First-principles data

Within r2SCAN+rVV10, C$_5$H$_8$O$_3$ (space group C2/c) is found to have a ΔE$_f$ of -0.5 eV/atom.
Within r2SCAN+U, MgMoF$_6$ (space group R-3) is found to have a modulus of elasticity in shear of 25.6 GPa, a Young's modulus of 55.2 GPa, a ν of 0.08, a theoretical density of 3.67 g/cc, a hydrostatic bulk modulus of 16.7 GPa and a universal elastic anisotropy (A$_U$) of 4.2.
Within r2SCAN shifted to the HSE06 gap, Na$_2$TlTaO$_4$ (space group I-42m) is found to have a n$_o$(589 nm) of 1.96 and a refractive index along the c axis at 589 nm of 1.95.
Within r²SCAN, Y$_3$NbN$_4$ (space group Cmmm) is found to have an average Bader charge of Y of 1.87 e, an average Bader charge of Nb of 2.00 e and an average Bader charge of N of -1.90 e.
Na$_3$Cr$_2$SbS$_6$ (space group C2/m) was studied in r²SCAN, where its energy above the ground-state hull equals 57 meV/atom, its cohesive energy equals 3.60 eV/atom, its theoretical density equals 3.46 g/cc and its formation energy E$_f$ calculated with spin–orbit coupling (SOC) equals -1.055 eV/atom.
PdPt$_7$Bi$_2$Sb$_2$ (space group I4/mmm) was studied in r²SCAN, where its 400–700 nm absorption cross section per volume of a sphere in water in the small-particle limit equals 16 μm²/μm³ and its 700–1350 nm absorption cross section per volume of a sphere in water in the small-particle limit equals 3.3 μm²/μm³.
Within r²SCAN, BaLa(BO3)2 (space group R-3) is found to have an electron occupation of the 5p subshell per barium atom of 5.9, an occupied Ba 5p band center relative to the Fermi level of -10.56 eV, an electron occupation of the 5d subshell per lanthanum atom of 1.1, an occupied La 5d band center relative to the Fermi level of -3.11 eV, an electron occupation of the 4f subshell per lanthanum atom of 0.2 and an occupied La 4f band center relative to the Fermi level of -2.01 eV.
Within r²SCAN, Ta$_5$Ge$_3$C (space group P6$_3$/mcm) is found to have an unscreened Drude plasma frequency ħω_p of 2.80 eV, a smallest principal Drude plasma energy ħω_p of 2.37 eV, an energy of the lowest-lying plasmon of 21.09 eV, a percentage of solar radiation absorbed by an opaque slab of 42 %, a daylight transmittance of a 10 nm film of 21 % and a width of the hyperbolic region of 0.00 eV.